First-principles data

According to r²SCAN+SOC, Pt7Sn (Fm-3m) has a density of states N(E) averaged over approximately E_F ± 0.4 eV of 0.910 states/eV per atom.
At the HSE06 level, TaNbWCo9 (C2) shows a density of states N(E) averaged over approximately E_F ± 0.4 eV of 0.482 states/eV per atom.
At the HSE12s level, H_i^0 in Sc8C3N (R-3m) (simulation box of 48 atoms) shows a density of states N(E) averaged over approximately E_F ± 0.4 eV of 0.365 states/eV per atom.
According to r2SCAN, Pd_Pt (site 1 of 2) in TiAl3-type VPt3 (1 of 24 replaced) has a density of states N(E) averaged over approximately E_F ± 0.4 eV of 0.844 states/eV per atom, a spin polarization near E_F of 36.68 %, a net spin magnetic moment per cell of 8.209 Bohr magnetons and a largest single-site spin moment (m_max) of 1.364 Bohr magnetons.
According to PBEsol, Cu2Al (I41/amd) has a density of states N(E) averaged over approximately E_F ± 0.4 eV of 0.244 states/eV per atom.
According to PBEsol, MgCu2SnSe4 (P-42m) (remark: doubtful: the average over energy may be far from the value at the Fermi level itself, and can even change the other way) has a density of states N(E) averaged over approximately E_F ± 0.4 eV of 0.232 states/eV per atom.
According to PBEsol, Sc8Ag4ZnCd3 (Fmm2) has a density of states N(E) averaged over approximately E_F ± 0.4 eV of 1.007 states/eV per atom and a mixing energy relative to Sc2AgZn and Sc2AgCd in the Pmma structure of 6.281 meV atom⁻¹.
At the vdW-DF2 level, a neutral Cu vacancy (site 2 of 11) in Cu11Sb3 (Pm) (28-atom cell) shows a density of states N(E) averaged over approximately E_F ± 0.4 eV of 0.268 states/eV per atom.